Computed values

Crystal; Symmetry; System; Theory; Remark; Average DOS within approximately ±0.2 eV of the Fermi level [states/eV per atom]
IrCuZnGa (100) surface; No. 119; 5.7 Å thin film; r2SCAN+SOC; doubtful; 0.370
ordered Zr0.5Ti1.5N (010) surface; No. 38; 13.9 Å thin film; PBEsol; -; 0.711